First-principles data

r2SCAN+rVV10 run on Cmcm BaPd(010) on Fm-3m Au(111) finished: separation work = 1.61 J/m^2, shortest distance across the interface = 2.78 Å, contact potential difference V_CPD = -3.07 eV
r2SCAN+rVV10 run on ZrS₂(0001) (P3̄m1)/Cu₂CdGeTe₄(001) (I4̄2m) interface finished: separation work = 0.365 J/m^2, shortest distance across the interface = 2.28 Å, interface dipole Δ = 0.818 eV
r2SCAN+rVV10 run on Ti₂AlN(0001) (P6₃/mmc)/TaP(101) (I4₁md) interface, fit 4 finished: separation work = 4.92 J/m^2, shortest distance across the interface = 2.35 Å, contact potential difference V_CPD = 0.183 eV
r2SCAN+rVV10 run on Nb(110) on Ta-ended Ta2N(0001) (ε-Fe2N structure) finished: ideal work of separation (W_sep) = 5.52 J/m^2, adhesion work (no more than twice the surface energy of the metal) = 4.96 J/m^2, contact angle = 0 degrees, interface spacing = 2.35 Å